{"compound": "near-interface Si dangling bond with two C and one N back-bonds at nitrided SiO2 on 4H-SiC(11-20)", "system": "0.6 Å into the 4H-SiC from interface 1, total charge 0, reaction: Si• + HF → Si-F + H", "method": "DFT (r2SCAN)", "remark": "one path at one site in one model; the products have a lower arrangement; not checked against measurements", "final-state energy on the reaction path, measured from the unreacted neutral dangling bond and isolated HF [eV]": -0.46}
{"compound": "a Ga dangling bond (backed by three N) near the interface of SiO2 on the polar faces of Al0.25Ga0.75N", "system": "0.6 Å into the Al0.25Ga0.75N from interface 1, the metal face, (0001), of Al0.25Ga0.75N against SiO2, total charge 0, reaction: among the atoms of Ga• + HF, a step that breaks O-H and forms O-H", "method": "DFT (r2SCAN)", "remark": "one path at one site in one model; not checked against measurements", "final-state energy on the reaction path, measured from the unreacted neutral dangling bond and isolated HF [eV]": -0.58, "ΔE_rxn (separated reactants → separated products) [eV]": 0.50}
{"compound": "(001) silicon with a Si₄O₅N₂ overlayer", "system": "Si dangling bond (backed by three Si, a centre of the Pb family) near the interface, 0.9 Å into the Si from interface 1, total charge 0, reaction: Si• + HF → Si-F + H", "method": "hybrid DFT (HSE06)", "remark": "one path at one site in one model; the released atom ends up bonded, not free; an end point may not be fully relaxed; not checked against measurements", "final-state energy on the reaction path, measured from the unreacted neutral dangling bond and isolated HF [eV]": 0.13, "ΔE_rxn (separated reactants → separated products) [eV]": 0.83}
{"compound": "unsaturated bond on a Ge atom bonded to three other Ge atoms, close to the interface of GeO₂ on Ge(001)", "system": "1.5 Å into the Ge from interface 2, total charge 0, reaction: Ge• + HF → Ge-F + H", "method": "LC-ωPBE", "remark": "one path at one site in one model; the released atom ends up bonded, not free; not checked against measurements", "final-state energy on the reaction path, measured from the unreacted neutral dangling bond and isolated HF [eV]": 0.47, "ΔE_rxn (separated reactants → separated products) [eV]": 1.50}
{"compound": "a Ge dangling bond (backed by two Si and one Ge) near the interface of SiO2 on relaxed Si0.5Ge0.5(001)", "system": "0.9 Å into the Si0.5Ge0.5 from interface 1, total charge 0, reaction: Ge• + HF → Ge-F + H", "method": "r²SCAN+rVV10", "remark": "one path at one site in one model; the released atom ends up bonded, not free; the products have a lower arrangement; not checked against measurements", "final-state energy on the reaction path, measured from the unreacted neutral dangling bond and isolated HF [eV]": -0.12}
{"compound": "unsaturated bond on a Si atom bonded to three other Si atoms, close to the interface of Al₂O₃ on Si(001)", "system": "0.5 Å into the Si from interface 2, the lower (001) face of Si against Al2O3, total charge 0, reaction: Si• + HF → Si-F + H", "method": "RPBE", "remark": "one path at one site in one model; the released atom ends up bonded, not free; an end point may not be fully relaxed; the path dips below its end; the products have a lower arrangement; not checked against measurements", "final-state energy on the reaction path, measured from the unreacted neutral dangling bond and isolated HF [eV]": -0.20}
{"compound": "Ge_2O≡Ge dangling bond near the Ge(001)/SiO₂ interface", "system": "0.6 Å into the Ge from interface 1, total charge 0, reaction: Ge• + HF → Ge-F + H", "method": "hybrid DFT (HSE06)", "remark": "one path at one site in one model; the released atom ends up bonded, not free; not checked against measurements", "final-state energy on the reaction path, measured from the unreacted neutral dangling bond and isolated HF [eV]": 0.52, "ΔE_rxn (separated reactants → separated products) [eV]": 1.07}
{"compound": "near-interface Si dangling bond with three N back-bonds at Si₃N₄ on both polar faces of Al₀.₂₅Ga₀.₇₅N", "system": "5.1 Å into the amorphous Si3N4 from interface 2, the N face, (000-1), of Al0.25Ga0.75N against Si3N4, total charge 0, reaction: Si• + HF → Si-F + H", "method": "HISS", "remark": "one path at one site in one model; not checked against measurements", "final-state energy on the reaction path, measured from the unreacted neutral dangling bond and isolated HF [eV]": -0.53, "ΔE_rxn (separated reactants → separated products) [eV]": -0.73}